{"compound": "Ca surface vacancy on CrB-structured CaSi(001) with mixed Ca–Si termination", "system": "ideal cut", "method": "RPBE + transition-state theory with r2SCAN vibrations", "remark": "the same calculation in r2SCAN missed its lab check on pure metals' adatoms; its lowest form is Si vacancy plus Si on Ca's site; this ideal face wouldn't be stable in equilibrium", "log10[Dd (cm²/s)] along [100] at T = 300 °C": -14.5}
{"compound": "Au adatom on Al/Au-terminated fluorite AuAl2(110)", "system": "ideal cut", "method": "RPBE + transition-state theory with r2SCAN vibrations", "remark": "the same calculation in r2SCAN missed its lab check on pure metals' adatoms; may depend on the cell's size; this ideal face wouldn't be stable in equilibrium", "log10[Dd (cm²/s)] along [-110] at T = 300 °C": -6.5}